Q: What does AM05 give for a substitutional As impurity at the Si site (As_Si) (6-fold site) in NbReSi (P31m, #157) (1 in every 9 substituted)?
A: The electronic DOS in a window of about ±0.4 eV centered on the Fermi energy is 0.513 states/eV per atom.

Q: What does PBE give for epsilon-Ag3Sn (Pmmn)?
A: The electronic DOS in a window of about ±0.4 eV centered on the Fermi energy is 0.286 states/eV per atom.

Task: estimate the PBE+D3(BJ) result for TaMoSe4 (P-6m2, #187).
Answer: electronic DOS in a window of about ±0.4 eV centered on the Fermi energy 0.368 states/eV per atom

Q: What does PBEsol give for rock-salt vanadium carbide?
A: The electronic DOS in a window of about ±0.4 eV centered on the Fermi energy is 0.548 states/eV per atom, the Drude plasma energy ħω_p averaged over directions is 6.196 eV and the ⟨ρλ⟩ (orientational average) is 6.341 10⁻¹⁶ Ω m².

Task: estimate the PBE result for a substitutional Cu impurity at the Ir site (Cu_Ir) in Cu3Au-type HfIr3 (1 in every 24 substituted).
Answer: electronic DOS in a window of about ±0.4 eV centered on the Fermi energy 0.711 states/eV per atom

Task: estimate the r2SCAN+rVV10 result for ScZrCo2In (Cmmm, #65).
Answer: electronic DOS in a window of about ±0.4 eV centered on the Fermi energy 0.948 states/eV per atom

Q: What does PBE give for a neutral vacant Si site (Va_Si) (site 1 of 8) in HfTi7Si8 (Pm, #6) (cell size N_atoms = 32)?
A: The electronic DOS in a window of about ±0.4 eV centered on the Fermi energy is 0.540 states/eV per atom.

Task: estimate the LDA result for a neutral C antisite on the Ge site (C_Ge) in Si2CGe (R3m, #160) (cell size N_atoms = 28).
Answer: electronic DOS in a window of about ±0.4 eV centered on the Fermi energy 0.165 states/eV per atom

Q: What does rev-vdW-DF2 give for a substitutional Bi impurity at the Ru site (Bi_Ru) in rutile ruthenium(IV) oxide (12.5% Bi substitution)?
A: The electronic DOS in a window of about ±0.4 eV centered on the Fermi energy is 0.642 states/eV per atom.

Task: estimate the PW91 result for neutral interstitial C (C_i) in Ir (iridium) (cell size N_atoms = 27).
Answer: electronic DOS in a window of about ±0.4 eV centered on the Fermi energy 0.902 states/eV per atom

Q: What does PBEsol give for a neutral vacant C site (Va_C) (site 2 of 3) in Ti2CN (Amm2, #38) (cell size N_atoms = 24)?
A: The electronic DOS in a window of about ±0.4 eV centered on the Fermi energy is 0.316 states/eV per atom.

Task: estimate the r2SCAN result for Li3In2 (R-3m, #166).
Answer: electronic DOS in a window of about ±0.4 eV centered on the Fermi energy 0.201 states/eV per atom

Q: What does optB88-vdW give for a substitutional Pb impurity at the Ta site (Pb_Ta) in ScTaC2 (R-3m, #166) (1 in every 7 substituted)?
A: The electronic DOS in a window of about ±0.4 eV centered on the Fermi energy is 0.239 states/eV per atom.

Task: estimate the PBE+D3(BJ) result for a substitutional Cl impurity at the Se site (Cl_Se) (site 1 of 3) in SnPt2Se6 (P-3m1, #164) (1 in every 24 substituted) (remark: doubtful: it relaxed to a cell whose proportions differ from the given one's by over 8%).
Answer: electronic DOS in a window of about ±0.4 eV centered on the Fermi energy 0.266 states/eV per atom

Task: estimate the r2SCAN result for TaNbWP3 (P3m1, #156).
Answer: electronic DOS in a window of about ±0.4 eV centered on the Fermi energy 0.329 states/eV per atom

Task: estimate the r2SCAN result for a substitutional P impurity at the C site (P_C) (next to 3 Ta and 3 Ti) in TiTaNbC3 (P3m1, #156) (16.7% P substitution).
Answer: electronic DOS in a window of about ±0.4 eV centered on the Fermi energy 0.356 states/eV per atom

Q: What does PBE give for a neutral Si vacancy in BaSi2 (P6/mmm) (36-atom cell)?
A: The electronic DOS in a window of about ±0.4 eV centered on the Fermi energy is 0.485 states/eV per atom.

Task: estimate the GFN1-xTB (tight binding) result for Sb substituting for Si (next to 4 Si) in Si3C (P-4m2) (3.33% Sb).
Answer: electronic DOS in a window of about ±0.4 eV centered on the Fermi energy 0.079 states/eV per atom

Task: estimate the LDA result for TaAsCl (P-6m2, #187).
Answer: electronic DOS in a window of about ±0.4 eV centered on the Fermi energy 0.469 states/eV per atom

Q: What does PBE give for a neutral N interstitial in TiCuAl4 (I-4m2) (24-atom cell)?
A: The electronic DOS in a window of about ±0.4 eV centered on the Fermi energy is 0.457 states/eV per atom.

Task: estimate the PBEsol result for a neutral Pd antisite on the Lu site (Pd_Lu) in LuPd3 (Pm-3m, #221) (cell size N_atoms = 32) (remark: doubtful).
Answer: electronic DOS in a window of about ±0.4 eV centered on the Fermi energy 0.669 states/eV per atom

Q: What does r2SCAN give for IrPt3Si4 (Pm)?
A: The electronic DOS in a window of about ±0.4 eV centered on the Fermi energy is 0.211 states/eV per atom.

Task: estimate the r2SCAN result for the neutral vacancy (Va_Cu) in hcp copper (cell size N_atoms = 36).
Answer: electronic DOS in a window of about ±0.4 eV centered on the Fermi energy 0.291 states/eV per atom

Q: What does r2SCAN give for a substitutional Li impurity at the Pd site (Li_Pd) in PdNiSi2 (Pmc2_1, #26) (25% Li substitution)?
A: The electronic DOS in a window of about ±0.4 eV centered on the Fermi energy is 0.267 states/eV per atom.